Calculated properties

1. greenockite (cadmium sulfide), point defect Cr<sub>i</sub>, Δμ<sub>i</sub> = 0 for all elements, relative to the elemental phases: HSE06 (remark: a lower state may be missing; a hybrid suits this metal reservoir poorly; not checked against measurements) formation energy with Fermi level in mid gap 0.44 eV, most stable charge with Fermi level in mid gap 2 e, formation energy with Fermi level at valence band top (charge +2) -1.79 eV, formation energy with Fermi level at valence band top (charge +1) -0.56 eV